Relaxed structures from a DFT study of a neutral Pb atom on Si's site in H-covered Si(001)-2×1, strained by −1.5% in its plane

They can include metastable forms and reference structures, such as a clean host or a free molecule. Learned potentials proposed many of the starting structures, and made any amorphous part.

A slab (H48PbSi223), relaxed in r2SCAN+rVV10 with the first 64 atoms held:
272
Lattice="15.1441 0 0 0 15.1441 0 0 0 32.5" pbc="T T F"
H 1.122 1.893 6
H 2.664 1.893 6
H 4.908 1.893 6
H 6.45 1.893 6
H 8.694 1.893 6
H 10.236 1.893 6
H 12.48 1.893 6
H 14.022 1.893 6
H 1.122 5.679 6
H 2.664 5.679 6
H 4.908 5.679 6
H 6.45 5.679 6
H 8.694 5.679 6
H 10.236 5.679 6
H 12.48 5.679 6
H 14.022 5.679 6
H 1.122 9.465 6
H 2.664 9.465 6
H 4.908 9.465 6
H 6.45 9.465 6
H 8.694 9.465 6
H 10.236 9.465 6
H 12.48 9.465 6
H 14.022 9.465 6
H 1.122 13.251 6
H 2.664 13.251 6
H 4.908 13.251 6
H 6.45 13.251 6
H 8.694 13.251 6
H 10.236 13.251 6
H 12.48 13.251 6
H 14.022 13.251 6
Si 0 1.893 6.98
Si 3.786 1.893 6.98
Si 7.572 1.893 6.98
Si 11.358 1.893 6.98
Si 0 5.679 6.98
Si 3.786 5.679 6.98
Si 7.572 5.679 6.98
Si 11.358 5.679 6.98
Si 0 9.465 6.98
Si 3.786 9.465 6.98
Si 7.572 9.465 6.98
Si 11.358 9.465 6.98
Si 0 13.251 6.98
Si 3.786 13.251 6.98
Si 7.572 13.251 6.98
Si 11.358 13.251 6.98
Si 0 0 8.354
Si 3.786 0 8.354
Si 7.572 0 8.354
Si 11.358 0 8.354
Si 0 3.786 8.354
Si 3.786 3.786 8.354
Si 7.572 3.786 8.354
Si 11.358 3.786 8.354
Si 0 7.572 8.354
Si 3.786 7.572 8.354
Si 7.572 7.572 8.354
Si 11.358 7.572 8.354
Si 0 11.358 8.354
Si 3.786 11.358 8.354
Si 7.572 11.358 8.354
Si 11.358 11.358 8.354
Si 1.893 0 9.723
Si 5.679 0 9.729
Si 9.465 0 9.723
Si 13.251 0 9.729
Si 1.893 3.786 9.723
Si 5.679 3.786 9.729
Si 9.465 3.786 9.723
Si 13.251 3.786 9.729
Si 1.893 7.572 9.723
Si 5.679 7.572 9.729
Si 9.465 7.572 9.723
Si 13.251 7.572 9.729
Si 1.893 11.358 9.723
Si 5.679 11.358 9.729
Si 9.465 11.358 9.723
Si 13.251 11.358 9.729
Si 1.893 1.893 11.094
Si 5.68 1.894 11.105
Si 9.465 1.893 11.093
Si 13.251 1.894 11.105
Si 1.893 5.679 11.094
Si 5.679 5.679 11.105
Si 9.465 5.679 11.093
Si 13.251 5.679 11.105
Si 1.893 9.465 11.094
Si 5.679 9.465 11.105
Si 9.465 9.465 11.093
Si 13.251 9.465 11.105
Si 1.893 13.251 11.094
Si 5.68 13.251 11.105
Si 9.465 13.251 11.093
Si 13.251 13.25 11.105
Si 0.006 1.894 12.473
Si 3.78 1.894 12.474
Si 7.579 1.894 12.473
Si 11.351 1.894 12.473
Si 0.007 5.68 12.473
Si 3.78 5.68 12.473
Si 7.579 5.679 12.473
Si 11.351 5.68 12.473
Si 0.007 9.464 12.473
Si 3.78 9.465 12.473
Si 7.579 9.464 12.473
Si 11.351 9.465 12.473
Si 0.006 13.249 12.473
Si 3.78 13.251 12.474
Si 7.579 13.25 12.473
Si 11.351 13.251 12.473
Si 0.009 0 13.844
Si 3.779 0 13.847
Si 7.584 0 13.846
Si 11.346 0 13.847
Si 0.01 3.788 13.848
Si 3.776 3.787 13.848
Si 7.584 3.787 13.848
Si 11.346 3.787 13.848
Si 0.01 7.572 13.848
Si 3.776 7.572 13.848
Si 7.583 7.572 13.848
Si 11.346 7.572 13.848
Si 0.01 11.356 13.848
Si 3.776 11.358 13.848
Si 7.584 11.357 13.848
Si 11.346 11.357 13.848
Si 1.893 0 15.237
Si 5.683 0 15.202
Si 9.465 0 15.244
Si 13.25 0 15.198
Si 1.893 3.788 15.243
Si 5.68 3.788 15.2
Si 9.465 3.788 15.246
Si 13.25 3.789 15.2
Si 1.893 7.572 15.243
Si 5.68 7.572 15.201
Si 9.465 7.572 15.246
Si 13.25 7.572 15.2
Si 1.893 11.356 15.243
Si 5.68 11.357 15.2
Si 9.465 11.356 15.246
Si 13.25 11.355 15.2
Si 1.892 1.891 16.62
Si 5.683 1.895 16.566
Si 9.465 1.893 16.626
Si 13.251 1.894 16.562
Si 1.893 5.681 16.628
Si 5.68 5.68 16.568
Si 9.464 5.68 16.631
Si 13.248 5.681 16.568
Si 1.893 9.463 16.628
Si 5.68 9.464 16.568
Si 9.464 9.464 16.631
Si 13.248 9.463 16.568
Si 5.683 13.249 16.566
Si 13.25 13.25 16.562
Si 1.892 13.253 16.62
Si 9.465 13.251 16.626
Si 3.816 1.891 17.962
Si 7.543 1.897 17.974
Si 11.391 1.896 17.968
Si 15.113 1.891 17.964
Si 3.819 5.681 17.972
Si 7.54 5.68 17.976
Si 11.388 5.683 17.977
Si 15.111 5.681 17.97
Si 3.819 9.463 17.972
Si 7.54 9.464 17.976
Si 11.388 9.461 17.977
Si 15.111 9.464 17.97
Si 7.543 13.247 17.974
Si 11.39 13.248 17.968
Si 3.816 13.253 17.962
Si 15.113 13.253 17.964
Si 3.831 0 19.337
Si 7.525 0 19.342
Si 11.41 0 19.336
Si 15.098 0 19.34
Si 3.829 3.781 19.336
Si 11.403 3.787 19.346
Si 15.1 3.783 19.337
Si 15.093 7.572 19.347
Si 3.829 11.363 19.336
Si 11.403 11.357 19.347
Si 15.1 11.361 19.337
Si 7.532 3.79 19.354
Si 3.835 7.572 19.352
Si 7.524 7.572 19.354
Si 11.396 7.572 19.361
Si 7.532 11.355 19.354
Si 1.893 0 20.62
Si 9.471 0 20.612
Si 1.893 3.785 20.62
Si 9.472 3.799 20.642
Si 1.89 7.572 20.625
Si 9.455 7.572 20.649
Si 9.472 11.345 20.642
Si 1.893 11.36 20.62
Si 5.675 0 20.803
Si 13.253 0 20.806
Si 5.672 3.777 20.8
Si 13.256 3.78 20.801
Si 5.682 7.572 20.822
Si 13.248 7.572 20.818
Si 5.672 11.367 20.8
Si 13.256 11.364 20.801
Si 1.894 1.892 21.961
Si 9.471 1.888 21.957
Si 1.889 5.677 21.962
Si 9.46 5.688 22.003
Si 1.889 9.467 21.962
Si 9.46 9.456 22.004
Si 1.894 13.252 21.961
Si 9.471 13.256 21.957
Si 5.676 1.888 22.214
Si 13.254 1.891 22.214
Si 5.662 5.662 22.212
Si 13.254 5.666 22.211
Si 5.661 9.482 22.212
Si 13.254 9.478 22.211
Si 5.676 13.256 22.214
Si 13.254 13.253 22.214
Si 0.104 1.892 23.468
Si 3.682 1.892 23.47
Si 7.678 1.861 23.456
Si 11.259 1.89 23.466
Si 7.641 5.574 23.467
Si 0.1 5.675 23.469
Si 3.675 5.676 23.472
Si 11.276 5.671 23.488
Si 0.1 9.469 23.469
Si 3.674 9.469 23.471
Si 11.276 9.473 23.488
Si 7.641 9.57 23.468
Si 0.104 13.252 23.468
Si 3.682 13.252 23.47
Si 7.678 13.284 23.456
Si 11.259 13.254 23.466
Si 0.693 0 24.712
Si 3.091 0 24.713
Si 8.273 0 24.713
Si 10.67 0 24.712
Si 8.264 3.721 24.712
Si 0.691 3.783 24.713
Si 3.089 3.783 24.715
Si 10.664 3.773 24.719
Si 0.688 7.572 24.709
Si 3.088 7.572 24.711
Si 0.691 11.361 24.713
Si 3.089 11.361 24.715
Si 8.264 11.424 24.713
Si 10.664 11.371 24.719
Si 10.904 7.572 24.785
Pb 8.238 7.572 25.036
H 0.131 0 26.094
H 3.652 0 26.096
H 7.703 0 26.092
H 11.233 0 26.095
H 7.697 3.728 26.093
H 0.128 3.781 26.096
H 3.651 3.784 26.098
H 11.218 3.758 26.105
H 0.129 7.572 26.093
H 3.648 7.572 26.095
H 11.632 7.572 26.088
H 0.128 11.362 26.096
H 3.651 11.36 26.098
H 7.697 11.417 26.093
H 11.219 11.387 26.105
H 7.564 7.572 26.67

A slab (H48PbSi223), relaxed in r2SCAN+rVV10 with the first 64 atoms held:
272
Lattice="15.1441 0 0 0 15.1441 0 0 0 32.5" pbc="T T F"
H 1.122 1.893 6
H 2.664 1.893 6
H 4.908 1.893 6
H 6.45 1.893 6
H 8.694 1.893 6
H 10.236 1.893 6
H 12.48 1.893 6
H 14.022 1.893 6
H 1.122 5.679 6
H 2.664 5.679 6
H 4.908 5.679 6
H 6.45 5.679 6
H 8.694 5.679 6
H 10.236 5.679 6
H 12.48 5.679 6
H 14.022 5.679 6
H 1.122 9.465 6
H 2.664 9.465 6
H 4.908 9.465 6
H 6.45 9.465 6
H 8.694 9.465 6
H 10.236 9.465 6
H 12.48 9.465 6
H 14.022 9.465 6
H 1.122 13.251 6
H 2.664 13.251 6
H 4.908 13.251 6
H 6.45 13.251 6
H 8.694 13.251 6
H 10.236 13.251 6
H 12.48 13.251 6
H 14.022 13.251 6
Si 0 1.893 6.98
Si 3.786 1.893 6.98
Si 7.572 1.893 6.98
Si 11.358 1.893 6.98
Si 0 5.679 6.98
Si 3.786 5.679 6.98
Si 7.572 5.679 6.98
Si 11.358 5.679 6.98
Si 0 9.465 6.98
Si 3.786 9.465 6.98
Si 7.572 9.465 6.98
Si 11.358 9.465 6.98
Si 0 13.251 6.98
Si 3.786 13.251 6.98
Si 7.572 13.251 6.98
Si 11.358 13.251 6.98
Si 0 0 8.354
Si 3.786 0 8.354
Si 7.572 0 8.354
Si 11.358 0 8.354
Si 0 3.786 8.354
Si 3.786 3.786 8.354
Si 7.572 3.786 8.354
Si 11.358 3.786 8.354
Si 0 7.572 8.354
Si 3.786 7.572 8.354
Si 7.572 7.572 8.354
Si 11.358 7.572 8.354
Si 0 11.358 8.354
Si 3.786 11.358 8.354
Si 7.572 11.358 8.354
Si 11.358 11.358 8.354
Si 1.893 0 9.723
Si 5.679 0 9.729
Si 9.465 0 9.723
Si 13.251 0 9.729
Si 1.893 3.786 9.723
Si 5.679 3.786 9.729
Si 9.465 3.786 9.723
Si 13.251 3.786 9.729
Si 1.893 7.572 9.723
Si 5.679 7.572 9.729
Si 9.465 7.572 9.723
Si 13.251 7.572 9.729
Si 1.893 11.358 9.723
Si 5.679 11.358 9.729
Si 9.465 11.358 9.723
Si 13.251 11.358 9.729
Si 1.894 1.893 11.094
Si 5.68 1.893 11.105
Si 9.465 1.893 11.094
Si 13.251 1.893 11.106
Si 1.894 5.679 11.093
Si 5.679 5.679 11.105
Si 9.465 5.679 11.093
Si 13.25 5.679 11.105
Si 1.894 9.465 11.094
Si 5.68 9.465 11.105
Si 9.465 9.465 11.094
Si 13.251 9.465 11.106
Si 1.894 13.251 11.094
Si 5.679 13.251 11.105
Si 9.464 13.251 11.093
Si 13.249 13.251 11.104
Si 0.008 1.893 12.474
Si 3.781 1.894 12.474
Si 7.579 1.893 12.474
Si 11.35 1.894 12.474
Si 0.007 5.679 12.472
Si 3.78 5.679 12.473
Si 7.579 5.679 12.474
Si 11.35 5.679 12.473
Si 0.008 9.465 12.473
Si 3.781 9.465 12.474
Si 7.579 9.464 12.474
Si 11.35 9.465 12.474
Si 0.006 13.251 12.469
Si 3.781 13.251 12.474
Si 7.578 13.251 12.474
Si 11.349 13.251 12.473
Si 3.779 0.001 13.848
Si 7.583 0 13.848
Si 11.344 0 13.847
Si 0.011 3.787 13.847
Si 3.776 3.787 13.848
Si 7.583 3.786 13.848
Si 11.345 3.787 13.848
Si 0.011 7.571 13.847
Si 3.776 7.572 13.848
Si 7.583 7.571 13.849
Si 11.345 7.572 13.848
Si 0.011 11.36 13.844
Si 3.779 11.358 13.848
Si 7.583 11.358 13.848
Si 11.344 11.359 13.847
Si 0.011 15.142 13.845
Si 5.682 0.001 15.204
Si 9.463 0.001 15.246
Si 13.251 -0.001 15.195
Si 1.893 3.787 15.242
Si 5.68 3.787 15.202
Si 9.464 3.787 15.247
Si 13.25 3.788 15.198
Si 1.893 7.571 15.242
Si 5.68 7.571 15.202
Si 9.464 7.571 15.247
Si 13.25 7.571 15.198
Si 1.894 11.361 15.24
Si 5.682 11.357 15.204
Si 9.463 11.357 15.246
Si 13.25 11.359 15.195
Si 1.894 15.141 15.24
Si 1.888 1.89 16.62
Si 5.681 1.895 16.569
Si 9.462 1.894 16.63
Si 13.248 1.892 16.558
Si 1.893 5.679 16.628
Si 5.68 5.679 16.569
Si 9.463 5.679 16.632
Si 13.247 5.679 16.566
Si 1.888 9.468 16.62
Si 5.681 9.463 16.569
Si 9.462 9.464 16.63
Si 13.248 9.466 16.558
Si 1.906 13.251 16.627
Si 5.686 13.251 16.57
Si 9.465 13.251 16.629
Si 13.255 13.251 16.561
Si 3.811 1.886 17.961
Si 7.54 1.899 17.981
Si 11.391 1.895 17.967
Si 15.107 1.892 17.962
Si 3.819 5.679 17.973
Si 7.539 5.679 17.979
Si 11.388 5.679 17.976
Si 15.11 5.679 17.968
Si 3.811 9.472 17.961
Si 7.54 9.459 17.981
Si 11.391 9.463 17.967
Si 15.107 9.467 17.962
Si 3.83 13.251 17.98
Si 7.544 13.251 17.981
Si 11.394 13.251 17.965
Si 15.122 13.251 17.96
Si 11.412 0 19.336
Si 3.818 3.775 19.335
Si 11.396 3.784 19.349
Si 15.083 3.783 19.338
Si 3.818 7.583 19.335
Si 11.396 7.574 19.349
Si 15.083 7.576 19.338
Si 11.412 11.358 19.336
Si 15.109 11.361 19.334
Si 15.109 15.142 19.334
Si 3.845 0.005 19.352
Si 7.532 0.005 19.354
Si 7.527 3.792 19.362
Si 7.527 7.567 19.362
Si 3.845 11.353 19.352
Si 7.532 11.354 19.354
Si 1.901 0 20.623
Si 9.478 0.006 20.624
Si 1.877 3.78 20.616
Si 9.467 3.797 20.649
Si 1.877 7.578 20.616
Si 9.467 7.561 20.649
Si 1.901 11.358 20.623
Si 9.478 11.352 20.624
Si 5.69 0.01 20.827
Si 5.659 3.765 20.802
Si 13.243 3.789 20.812
Si 5.659 7.593 20.802
Si 13.243 7.569 20.812
Si 5.69 11.348 20.827
Si 13.264 11.365 20.792
Si 13.264 15.138 20.792
Si 1.81 5.679 21.943
Si 1.901 1.893 21.964
Si 9.488 1.895 21.975
Si 9.472 5.679 22
Si 1.901 9.465 21.964
Si 9.488 9.463 21.975
Si 1.903 13.251 21.963
Si 9.48 13.251 21.953
Si 5.497 5.679 22.143
Si 13.269 1.88 22.196
Si 13.22 5.679 22.23
Si 13.269 9.478 22.197
Si 5.686 13.251 22.222
Si 13.265 13.251 22.205
Si 5.695 1.902 22.252
Si 5.696 9.456 22.253
Si 3.574 5.679 23.444
Si 0.106 1.886 23.463
Si 3.683 1.897 23.482
Si 7.713 1.856 23.493
Si 11.295 1.876 23.463
Si 0.057 5.679 23.479
Si 11.243 5.679 23.504
Si 0.106 9.472 23.463
Si 3.684 9.461 23.482
Si 7.713 9.502 23.494
Si 11.295 9.482 23.463
Si 0.111 13.251 23.465
Si 3.69 13.251 23.475
Si 7.69 13.251 23.455
Si 11.273 13.251 23.456
Pb 7.507 5.679 23.781
Si 3.094 -0.001 24.718
Si 0.662 3.782 24.712
Si 3.059 3.788 24.712
Si 0.662 7.576 24.712
Si 3.059 7.57 24.712
Si 0.695 11.36 24.712
Si 3.094 11.359 24.718
Si 8.292 11.394 24.709
Si 10.69 11.368 24.709
Si 0.695 15.142 24.712
Si 8.291 15.108 24.709
Si 10.69 15.134 24.709
Si 10.768 3.747 24.752
Si 10.768 7.612 24.753
Si 8.399 3.542 24.945
Si 8.399 7.816 24.946
H 11.423 3.737 26.094
H 0.098 3.769 26.093
H 3.632 3.829 26.09
H 3.631 7.529 26.09
H 0.098 7.589 26.094
H 11.423 7.621 26.094
H 0.13 11.36 26.093
H 3.651 11.36 26.103
H 7.728 11.387 26.091
H 11.255 11.376 26.091
H 0.13 15.142 26.093
H 3.651 15.142 26.103
H 7.728 15.114 26.091
H 11.255 15.126 26.091
H 7.935 3.357 26.35
H 7.935 8.002 26.351

A slab (H48PbSi223), relaxed in r2SCAN+rVV10 with the first 64 atoms held:
272
Lattice="15.1441 0 0 0 15.1441 0 0 0 32.5" pbc="T T F"
H 1.122 1.893 6
H 2.664 1.893 6
H 4.908 1.893 6
H 6.45 1.893 6
H 8.694 1.893 6
H 10.236 1.893 6
H 12.48 1.893 6
H 14.022 1.893 6
H 1.122 5.679 6
H 2.664 5.679 6
H 4.908 5.679 6
H 6.45 5.679 6
H 8.694 5.679 6
H 10.236 5.679 6
H 12.48 5.679 6
H 14.022 5.679 6
H 1.122 9.465 6
H 2.664 9.465 6
H 4.908 9.465 6
H 6.45 9.465 6
H 8.694 9.465 6
H 10.236 9.465 6
H 12.48 9.465 6
H 14.022 9.465 6
H 1.122 13.251 6
H 2.664 13.251 6
H 4.908 13.251 6
H 6.45 13.251 6
H 8.694 13.251 6
H 10.236 13.251 6
H 12.48 13.251 6
H 14.022 13.251 6
Si 0 1.893 6.98
Si 3.786 1.893 6.98
Si 7.572 1.893 6.98
Si 11.358 1.893 6.98
Si 0 5.679 6.98
Si 3.786 5.679 6.98
Si 7.572 5.679 6.98
Si 11.358 5.679 6.98
Si 0 9.465 6.98
Si 3.786 9.465 6.98
Si 7.572 9.465 6.98
Si 11.358 9.465 6.98
Si 0 13.251 6.98
Si 3.786 13.251 6.98
Si 7.572 13.251 6.98
Si 11.358 13.251 6.98
Si 0 0 8.354
Si 3.786 0 8.354
Si 7.572 0 8.354
Si 11.358 0 8.354
Si 0 3.786 8.354
Si 3.786 3.786 8.354
Si 7.572 3.786 8.354
Si 11.358 3.786 8.354
Si 0 7.572 8.354
Si 3.786 7.572 8.354
Si 7.572 7.572 8.354
Si 11.358 7.572 8.354
Si 0 11.358 8.354
Si 3.786 11.358 8.354
Si 7.572 11.358 8.354
Si 11.358 11.358 8.354
Si 1.893 0 9.724
Si 5.679 0.001 9.729
Si 9.465 0 9.724
Si 13.251 0.002 9.728
Si 1.893 3.786 9.723
Si 5.679 3.786 9.729
Si 9.465 3.786 9.723
Si 13.251 3.786 9.729
Si 1.893 7.572 9.723
Si 5.679 7.572 9.729
Si 9.465 7.572 9.723
Si 13.251 7.572 9.729
Si 1.893 11.358 9.724
Si 5.679 11.358 9.729
Si 9.465 11.358 9.724
Si 13.251 11.356 9.728
Si 1.893 1.893 11.095
Si 5.679 1.894 11.105
Si 9.465 1.893 11.095
Si 13.251 1.894 11.106
Si 1.893 5.679 11.095
Si 5.679 5.679 11.105
Si 9.465 5.679 11.095
Si 13.251 5.679 11.105
Si 1.893 9.465 11.095
Si 5.679 9.464 11.105
Si 9.465 9.465 11.095
Si 13.251 9.464 11.106
Si 1.893 13.251 11.095
Si 5.679 13.251 11.103
Si 9.465 13.251 11.095
Si 13.251 13.251 11.098
Si 0.007 1.894 12.475
Si 3.78 1.894 12.474
Si 7.578 1.893 12.474
Si 11.351 1.894 12.475
Si 0.006 5.679 12.474
Si 3.78 5.679 12.474
Si 7.578 5.679 12.474
Si 11.352 5.679 12.474
Si 0.007 9.464 12.475
Si 3.78 9.465 12.474
Si 7.578 9.464 12.474
Si 11.351 9.465 12.475
Si 0.002 13.251 12.468
Si 3.781 13.251 12.473
Si 7.577 13.251 12.473
Si 11.356 13.251 12.468
Si 3.778 0 13.847
Si 7.58 -0.001 13.847
Si 0.011 3.787 13.85
Si 3.776 3.787 13.849
Si 7.582 3.786 13.849
Si 11.347 3.788 13.85
Si 0.011 7.57 13.85
Si 3.776 7.572 13.849
Si 7.582 7.572 13.849
Si 11.347 7.571 13.85
Si 0.007 11.361 13.844
Si 3.778 11.359 13.847
Si 7.58 11.358 13.847
Si 11.351 11.361 13.844
Si 0.007 15.141 13.845
Si 11.351 15.142 13.845
Si 5.679 0 15.205
Si 13.251 0.003 15.204
Si 1.894 3.787 15.245
Si 5.679 3.786 15.203
Si 9.464 3.787 15.245
Si 13.251 3.788 15.204
Si 1.894 7.571 15.245
Si 5.679 7.572 15.203
Si 9.464 7.571 15.245
Si 13.251 7.571 15.203
Si 1.891 11.365 15.235
Si 5.679 11.358 15.205
Si 9.468 11.365 15.235
Si 13.251 11.355 15.204
Si 1.891 15.138 15.235
Si 9.468 15.138 15.235
Si 1.885 1.884 16.614
Si 5.679 1.894 16.571
Si 9.473 1.884 16.614
Si 13.251 1.897 16.573
Si 1.898 5.679 16.633
Si 5.679 5.679 16.569
Si 9.461 5.679 16.633
Si 13.251 5.679 16.572
Si 1.885 9.474 16.614
Si 5.679 9.464 16.571
Si 9.473 9.474 16.613
Si 13.251 9.461 16.573
Si 1.901 13.251 16.626
Si 5.679 13.251 16.573
Si 9.457 13.251 16.626
Si 13.251 13.251 16.565
Si 3.802 1.881 17.958
Si 7.557 1.881 17.958
Si 11.385 1.897 17.974
Si 15.117 1.897 17.974
Si 3.823 5.679 17.98
Si 7.535 5.679 17.98
Si 11.386 5.679 17.975
Si 15.116 5.679 17.975
Si 3.802 9.477 17.958
Si 7.557 9.477 17.958
Si 11.385 9.461 17.974
Si 15.117 9.461 17.974
Si 3.822 13.251 17.983
Si 7.537 13.251 17.983
Si 11.384 13.251 17.962
Si 15.119 13.251 17.962
Si 3.81 3.766 19.332
Si 7.548 3.766 19.332
Si 3.81 7.592 19.332
Si 7.548 7.592 19.332
Si 11.398 11.361 19.337
Si 15.105 11.361 19.337
Si 11.398 15.141 19.337
Si 15.104 15.142 19.337
Si 3.837 0.003 19.358
Si 7.521 0.004 19.358
Si 11.396 3.79 19.354
Si 15.107 3.79 19.354
Si 11.396 7.568 19.354
Si 15.107 7.568 19.354
Si 3.837 11.355 19.358
Si 7.521 11.355 19.358
Si 1.893 0.002 20.63
Si 9.465 0.002 20.63
Si 1.893 11.356 20.63
Si 9.465 11.356 20.63
Si 5.679 3.641 20.729
Si 1.895 3.796 20.656
Si 9.464 3.796 20.656
Si 1.895 7.562 20.656
Si 9.464 7.562 20.656
Si 5.679 7.717 20.729
Si 13.251 3.785 20.805
Si 13.251 7.573 20.805
Si 5.679 11.368 20.838
Si 13.251 11.37 20.786
Si 5.679 15.134 20.838
Si 13.251 15.132 20.786
Si 1.887 1.893 21.977
Si 9.472 1.893 21.977
Si 1.862 5.679 22.025
Si 9.497 5.679 22.025
Si 1.887 9.465 21.977
Si 9.472 9.465 21.977
Si 1.894 13.251 21.967
Si 9.464 13.251 21.967
Si 13.251 1.873 22.185
Si 13.251 5.679 22.212
Si 13.251 9.485 22.186
Si 5.679 13.251 22.236
Si 13.251 13.251 22.206
Si 5.679 1.869 22.257
Pb 5.679 5.679 22.334
Si 5.679 9.489 22.257
Si 0.076 1.875 23.458
Si 3.66 1.908 23.501
Si 7.698 1.908 23.501
Si 11.282 1.875 23.458
Si 0.055 5.679 23.501
Si 11.304 5.679 23.501
Si 0.076 9.483 23.458
Si 3.66 9.45 23.501
Si 7.698 9.45 23.501
Si 11.282 9.483 23.458
Si 0.097 13.251 23.464
Si 3.678 13.251 23.48
Si 7.68 13.251 23.48
Si 11.261 13.251 23.464
Si 3.492 5.679 23.691
Si 7.866 5.679 23.691
Si 0.576 3.756 24.742
Si 10.782 3.756 24.742
Si 0.576 7.602 24.742
Si 10.782 7.602 24.742
Si 0.677 11.363 24.713
Si 3.077 11.361 24.722
Si 8.281 11.36 24.722
Si 10.681 11.363 24.713
Si 0.677 15.139 24.713
Si 3.077 15.142 24.722
Si 8.281 15.142 24.722
Si 10.681 15.14 24.713
Si 2.966 3.726 24.827
Si 8.392 3.726 24.827
Si 2.966 7.633 24.827
Si 8.392 7.632 24.827
H 11.406 3.732 26.097
H 15.097 3.732 26.097
H 11.406 7.626 26.097
H 15.097 7.626 26.097
H 0.109 11.364 26.093
H 3.627 11.364 26.11
H 7.731 11.364 26.11
H 11.249 11.364 26.093
H 0.109 15.139 26.093
H 3.627 15.139 26.11
H 7.731 15.138 26.11
H 11.249 15.139 26.093
H 3.502 3.675 26.218
H 7.857 3.676 26.219
H 3.502 7.683 26.218
H 7.857 7.683 26.218
